Calculated properties

With RPBE, we obtain for Si diffusion along the Σ5 (310)[001] symmetric tilt grain boundary in fcc Cu (remark: the same calculation in r2SCAN missed its lab check) a Si_Cu–V_Cu pair migration barrier along [001] of 0.64 eV, a Si_Cu–V_Cu pair migration barrier along [1-30] of 0.89 eV, a Si interstitial(cy) migration barrier along [001] of 0.44 eV and a Si interstitial(cy) migration barrier along [1-30] of 0.93 eV.